| formula | space group | system | method | remark | result |
|---|---|---|---|---|---|
| HgZnTe2 | P1 | neutral native Zn interstitial, 24-atom supercell, elemental reference states | HSE06 | doubtful: it includes the strain energy of another functional's geometry | ΔE_f 0.77 eV |
| Y4Ir4Ga | C2/m | - | PBEsol | - | density of states N(E) averaged over approximately E_F ± 0.4 eV 0.582 states/eV per atom |
| BaIn3Bi | - | (100) film, about 7 Å thick, with Ga for the outermost In | r²SCAN | - | density of states N(E) averaged over approximately E_F ± 0.2 eV 0.415 states/eV per atom |
| TiSnS4 | P-3m1 | - | rVV10 | - | calculated width of the largest electronic gap close to E_F 0.288 eV; calculated HOMO-LUMO energy gap ΔE_HL 0.288 eV |
| Zr4Ir4Si3Ge | Pm | - | SevenNet-0 (machine-learned potential) | - | bulk modulus B 175 GPa |
| Pd2Au2Ag3(110) | C2/m | 7.3 Å thick | r²SCAN+SOC | - | density of states N(E) averaged over approximately E_F ± 0.2 eV 0.342 states/eV per atom |
| K3In2Br5 | I4/mmm | - | r²SCAN | - | m_h* (harmonic average over directions) 0.445 mₑ |
| AuAg8 | - | thin film exposing the (110) face, ~12 Å thick ({100} of the parent cubic lattice), outermost Ag replaced by Cu | PBEsol | - | mean distance to the closest neighbouring atom 2.687 Å; separation of the outermost nuclei along the surface normal 9.410 Å; shortest interatomic distance between a substituted site and the remainder of the film 2.589 Å |
| Zr2FePd(110) | P4/mmm | 9.0 Å thick | r²SCAN | - | density of states N(E) averaged over approximately E_F ± 0.2 eV 0.752 states/eV per atom; spin polarization near the Fermi level 0.95 %; largest local spin magnetic moment μ_spin 2.005 μ_B |
| Sn2Te5 | C2/m | - | PBEsol | without LO-TO splitting | top zone-centre optical mode 167 cm-1 |
| Sr2CoNbO6 | Fm-3m | Cl substituting for O, 1 in 24 | r²SCAN+rVV10 | doubtful: it includes the strain energy of another functional's geometry | ΔE_sub 4.03 eV |
| LaNiCuSi2(100) | I-4m2 | 8.2 Å thick | r²SCAN+SOC | - | γ_surf 1.56 J m-2 |
| 1T-PtSe2 | P-3m1 | Zr substituting for Pt, 1 in 9 | rVV10 | - | density of states N(E) averaged over approximately E_F ± 0.4 eV 0.268 states/eV per atom |
| Co2Pd | I4/mmm | - | WC | - | density of states N(E) averaged over approximately E_F ± 0.4 eV 1.017 states/eV per atom; spin polarization near the Fermi level -57.08 %; largest local spin magnetic moment μ_spin 1.780 μ_B |
| spinel Ni3S4 | - | Fe-for-Ni substitution (4-fold site), 8.33% Fe substitution | r²SCAN | - | density of states N(E) averaged over approximately E_F ± 0.4 eV 0.543 states/eV per atom |
| Ti5Ta | P-62m | - | PET-OMat-S (machine-learned potential) | without LO-TO splitting | top zone-centre optical mode 262 cm-1 |
| Ni5Co3Cu3 | Cm | - | MACE-MPA-0 (machine-learned potential) | - | formation energy per atom 0.07 eV/atom |
| CsSnSb(11-20) | P6_3mc | 9.0 Å thick | HSE12s | - | conduction band minimum below the vacuum level 2.68 eV |
| Li6Be3SiGe2 | Imm2 | - | r²SCAN | - | formation energy per atom -0.21 eV/atom |
| La2WO6 | P2_1/c | neutral La-site vacancy, cell size N_atoms = 36 | PBEsol | doubtful: two programs disagree under PBEsol | net μ_spin per cell 1 μ_B |
| InGaPAs | P-4m2 | Ge-for-P substitution (next to 4 In), 1/8 substitution | PBEsol | doubtful | net μ_spin per cell 0.247 μ_B; largest local spin magnetic moment μ_spin 0.050 μ_B |
| InGa4Bi(11-20) | P6/mmm | 11.8 Å thick | PBEsol | - | mean distance to the closest neighbouring atom 2.876 Å; film thickness t from the outermost nuclear positions 9.674 Å; shortest nearest-neighbor distance 2.710 Å |
| SrAuP(100) | I4_1md | 10.7 Å thick | rev-vdW-DF2 | - | density of states N(E) averaged over approximately E_F ± 0.2 eV 0.265 states/eV per atom |
| WSSe | P-6m2 | Br-for-S substitution, 1/8 substitution | r²SCAN+D3(BJ) | - | a-axis length 3.248 Å; c-axis length 12.81 Å; average nearest-neighbor distance at the 3-coordinate dopant site 2.664 Å; volume change per atom 1.599 % |